Compound	System	Method	Remark	Result
Mn at a Σ = 5 (001) twist boundary in bcc Mo	solute swapped for a Mo atom 0.4 Å from the plane of the boundary, one per 0.99 nm² of boundary area	r²SCAN	this method missed its lab check	solute binding energy relative to a substitutional site in bulk Mo, negative if bound -0.45 eV
V at the coincidence interface of Mo(110) with β-Si3N4(0001)	one solute atom per 1.05 nm², matched at 15:2 surface cells, rotated by 19.5°, Si3N4 strained by 3.6% and 1.5%	r²SCAN	not checked against measurements; an idealized interface, with no sites tried inside the Si3N4	solute segregation energy to the lowest-energy site from a substitutional site in bulk Mo (negative if bound) -0.27 eV
interfacial Zr in the Mo(110)/N-TiN(111) coincidence interface (N-terminated TiN)	solute coverage 1 atom per 0.98 nm², 14:13 coincidence cell, 0.8° rotation, TiN strained 0.2% and -2.7%	PBEsol	not checked against measurements; an idealized interface, with no sites tried inside the TiN	solute segregation energy to the lowest-energy site from a substitutional site in bulk Mo (negative if bound) -1.30 eV
S at the Mo/TaN coincidence phase boundary, (110) plane of Mo against the Ta-terminated (0001) plane of WC-type TaN	on the most loosely packed Mo site, 1.05 nm²/solute, 15:14 matched surface cells, rotated 0.4°, TaN strained by 1.4%/-0.7%	r²SCAN	not checked against measurements; an idealized interface, with no sites tried inside the TaN	solute binding energy relative to a substitutional site in bulk Mo, negative if bound -0.71 eV
Zn at the coincidence interface of Mo(110) with Si-terminated 3C-SiC(111)	substituting on the most open Mo site, one solute atom per 0.84 nm², matched at 6:5 surface cells, rotated by 19.5°, SiC strained by 2.3% and 0.2%	r²SCAN	not checked against measurements; an idealized interface, with no sites tried inside the SiC	solute binding energy relative to a substitutional site in bulk Mo, negative if bound -0.11 eV
Sn at the coincidence interface of Mo(110) with two sheets of graphene	substituting on the most open Mo site, one solute atom per 1.12 nm², matched at 16:22 surface cells, rotated by 6.2°, graphene strained by -0.1% and -2.6%	r2SCAN+rVV10	not checked against measurements; an idealized interface, with no sites tried inside the graphene	solute binding energy relative to a substitutional site in bulk Mo, negative if bound -1.61 eV
Ar at the Mo(110)/α-Al2O3(0001) coincidence interface with Al-terminated α-Al2O3	lowest-energy interstitial position, area per solute 0.77 nm², commensurate at 11:4 surface cells, twist angle of 7.1°, in-plane strains of 2.4% and -3.9% in Al2O3	r²SCAN	not checked against measurements; an idealized interface, with no sites tried inside the Al2O3; the cell's two interfaces act on each other across the thin layer; an atom of the other material was displaced	solute binding energy relative to a substitutional site in bulk Mo, negative if bound -4.92 eV
Ni at the coincidence interface of Mo(110) with Ti(0001)	one solute atom per 1.05 nm², matched at 15:14 surface cells, rotated by 0.4°, Ti strained by 1.4% and -0.6%	PBEsol	not checked against measurements; an idealized interface, with no sites tried inside the Ti; the partner has distorted; may depend strongly on the coverage	solute segregation energy to the lowest-energy site from a substitutional site in bulk Mo (negative if bound) -2.12 eV